DFT results

At the LAK on r²SCAN geometries level, a Zn atom (bonded to 4 O; 3.48 Å from the defect) at an O vacancy (charge +2; the missing O was bonded to 2 Ga and 2 Zn; nearest metals Zn at 2.1 Å, Ga at 2.2 Å, Ga at 2.5 Å, Zn at 2.6 Å and Zn at 3.1 Å) in non-crystalline Ga-Zn oxide of metal composition Ga:Zn = 1:2 (remark: such values missed their lab check; a learned potential made the glass; includes a lasting rearrangement of the glass) shows an electric quadrupole interaction constant C_Q(⁶⁷Zn) of 32.7 MHz.